| Crystal | Symmetry | System | Functional | Remark | Result |
|---|---|---|---|---|---|
| Ba$_4$C$_2$N$_4$Br$_2$ICl | P1, triclinic | - | DFT (PBEsol) | doubtful: it relaxed to a cell whose proportions differ from the given one's by over 8% | hole effective mass m$_h$* harmonically averaged over directions 2.732 mₑ; alloy formation enthalpy from the Cm parent compounds Ba$_2$CN$_2$BrI and Ba$_2$CN$_2$BrCl 2.969 meV/atom |
| MgZn$_3$Se$_3$Te | P3m1, trigonal | bismuth substituting for tellurium (Bi$_\text{Te}$), 1 in 4 | DFT (PBEsol) | - | substitution energy E$_{sub}$ 1.74 eV |
| Pd$_5$SnSi | P4/mmm, tetragonal | neutral tin vacancy (V$_\text{Sn}$), 28-atom cell | hybrid DFT (HSE06) | - | density of states within about 0.4 eV of the Fermi energy 0.248 states/eV per atom |
| KLiTlSb | R3m, rhombohedral | (11$\bar{2}$0) slab, 4.7 Å film | DFT (PBEsol) | - | computed lowest direct bandgap 0.893 eV |
| LaFeSn$_3$ | I4mm, tetragonal | (100) slab, 9.3 Å film | DFT (r2SCAN) | - | density of states within about 0.2 eV of the Fermi energy 0.527 states/eV per atom; spin polarization P close to the Fermi level -47.56 %; maximum atom-resolved spin moment 2.575 Bohr magnetons |
| NbMoSn$_2$S$_8$ | Pmm2, orthorhombic | - | hybrid DFT (HSE06) | - | density of states within about 0.4 eV of the Fermi energy 0.276 states/eV per atom |
| Mn$_2$Ta$_2$O$_7$ | C2/m, monoclinic | (110) slab, 10.5 Å film | hybrid DFT (HSE06) | not the ground state | ionization potential 7.04 eV |
| Y$_2$Pt$_3$PdGa$_4$ | C222, orthorhombic | aluminum substituting for gallium (Al$_\text{Ga}$) (site 2 of 3), 1 in 12 | DFT (PBEsol) | - | substitution energy E$_{sub}$ -0.37 eV |
| CaMgSbI | R$\bar{3}$m, rhombohedral | 2D sheet, 2 layers | r²SCAN+D3(BJ) | - | computed lowest direct bandgap 2.631 eV |
| Co$_2$Cu$_2$Al | I4/mmm, tetragonal | (101) slab, 8.2 Å film | BEEF-vdW | doubtful: it includes the strain energy of another functional's geometry | γ$_{surf}$ 1.89 J/m2 |
| BaCuO$_2$ | P3$_1$21, trigonal | neutral oxygen vacancy (V$_\text{O}$), 36-atom cell | DFT (r2SCAN) | - | mean outward relaxation of the nearest neighbours around the defect 0.233 Å; max. displacement of host atoms 0.419 Å |
| Ga$_7$AlSe$_7$S | P3m1, trigonal | mercury substituting for gallium (Hg$_\text{Ga}$) (site 4 of 7), 1 in 21 | AK13 | - | computed largest spacing between adjacent energy levels near the Fermi level 1.876 eV; computed electronic gap between occupied and empty levels 0.000 eV |
| PbB2Se4 | I422 | (100) surface, 3.7 Å film | GW (G₀W₀@r²SCAN) | - | computed band-gap energy 2.00 eV |
| Ti$_2$Ta$_2$Co$_3$RuAl$_8$ | Fmm2, orthorhombic | - | PET-OMat-S (machine-learned potential) | - | aggregate shear-wave velocity V$_S$ 3.241 km s⁻¹; Θ$_D$ (elastic) 435.5 K |
| CaCu$_3$O$_4$ | Cmmm, orthorhombic | yttrium substituting for calcium (Y$_\text{Ca}$), 1 in 4 | DFT (r2SCAN) | doubtful: the moment doesn't fit the electron count, so bands are partly filled on this k-mesh | total magnetic moment per cell 3.868 Bohr magnetons; maximum atom-resolved spin moment 0.536 Bohr magnetons |
| infinite-layer SrCuO$_2$ | - | tellurium substituting for copper (Te$_\text{Cu}$), 1 in 8 | DFT (r2SCAN) | - | substitution energy E$_{sub}$ 0.43 eV |
| Ir$_2$RhCo$_3$ | P3m1, trigonal | (11$\bar{2}$0) slab, 3.9 Å film | DFT (r2SCAN) | doubtful | γ$_{surf}$ 2.59 J/m2 |
| CdI$_2$ | - | sulfur substituting for iodine (S$_\text{I}$) in a sheet, 1 in 24 | DFT-LDA | - | E$_{vac}$ − E$_{CBM}$ 6.20 eV |
| Ba$_2$GaTe$_4$ | P2$_1$/m, monoclinic | - | hybrid DFT (HSE06) | doubtful: the k-mesh, or the interpolation on it, may be too coarse | density of states within about 0.4 eV of the Fermi energy 0.013 states/eV per atom |
| Mg4Au3In | R-3m | Mn substituting for Mg (next to 5 Au, 3 In and 6 Mg), 6.25% Mn | DFT (PBEsol) | - | density of states within about 0.4 eV of the Fermi energy 0.311 states/eV per atom; spin polarization P close to the Fermi level -11.51 %; total magnetic moment per cell 3.449 Bohr magnetons; maximum atom-resolved spin moment 3.648 Bohr magnetons |
| RbZnP | P6$_3$/mmc, hexagonal | (11$\bar{2}$0) slab, 10.1 Å film | hybrid DFT (HSE06) | - | ionization potential 3.93 eV |
| MgAg$_2$I$_4$ | I$\bar{4}$2m, tetragonal | - | DFT (PBEsol) | - | effective mass of electrons 0.23 mₑ |
| Sn2Ge3SeTe4 | Imm2 | (100) surface, 8.4 Å film | HSE12s | - | computed lowest direct bandgap 0.604 eV |
| CaEuGeAs2 | Cm | - | MACE-MPA-0 (machine-learned potential) | - | enthalpy of formation -0.84 eV/atom |
| CsCl-type CaPd | Pm-3m | (110) surface, 7.4 Å film | r²SCAN-L | - | workfunction 3.18 eV |
| Cd$_3$Zn$_2$Se$_2$Te$_3$ | Imm2, orthorhombic | - | PBEsol+D3(BJ) | - | effective mass of electrons 0.05 mₑ |
| HfSnSe$_2$Te$_2$ | P3m1, trigonal | chlorine substituting for tellurium (Cl$_\text{Te}$) (next to 3 Sn), 1 in 8 | DFT-LDA | - | density of states within about 0.4 eV of the Fermi energy 0.266 states/eV per atom |
| ordered PtS$_{1.5}$Se$_{0.5}$ | - | 2D sheet | optPBE-vdW | - | ionization potential 6.29 eV |
| SrMg$_2$Cu$_2$Sn$_2$ | R$\bar{3}$m, rhombohedral | - | PET-MAD-S 1.6 (machine-learned potential) | - | lowest optical phonon frequency at Γ (imaginary shown as negative) 51.71 cm⁻¹ |
| TiRhPtAu | I$\bar{4}$m2, tetragonal | (100) slab, 5.9 Å film | hybrid DFT (HSE06) | - | computed band-gap energy 0.00 eV |
| Zr$_2$O | P$\bar{3}$m1, trigonal | (11$\bar{2}$0) slab, 8.2 Å film | r²SCAN+rVV10 | - | density of states within about 0.2 eV of the Fermi energy 0.559 states/eV per atom |
| MgRh$_6$Si$_4$ | P$\bar{6}$m2, hexagonal | arsenic substituting for silicon (As$_\text{Si}$) (9-fold site), 1 in 12 | DFT (r2SCAN) | - | substitution energy E$_{sub}$ 1.01 eV |